tetragonal intermetallic TiCrAl6 in P4/mmm
functional: DFT (r2SCAN)
nearest neighbours (Al–Al): 2.75 Å
nearest neighbours (Cr–Al): 2.75 Å
nearest neighbours (Ti–Al): 2.78 Å

orthorhombic magnesium tantalum sulfide (MgTa2S4) in Imm2
functional: DFT (r2SCAN)
nearest neighbours (Ta–S): 2.47 Å
nearest neighbours (Mg–S): 2.56 Å